Q: What does HSE06 give for an N-Si2 dangling bond near the polar GaN/Si₃N₄ interfaces (Si₃N₄/GaN interface #1 (Ga-polar, (0001)), 5.4 Å on the amorphous Si₃N₄ side) (remark: one site in one model; shallow levels aren't counted)?
A: The stable charge state q at EF = EV (GaN) is 1 e and the lowest-energy charge state with the Fermi level at the GaN CBM is -1 e.

Task: estimate the HISS result for C substituting for N near the interface of Al₂O₃ on GaN(0001) (4.1 Å into the GaN from its (0001) gallium-face interface with Al₂O₃ (interface 1)) (remark: one site in one model; shallow levels aren't counted).
Answer: stable charge state q at EF = EV (GaN) 1 e and lowest-energy charge state with the Fermi level at the GaN CBM -1 e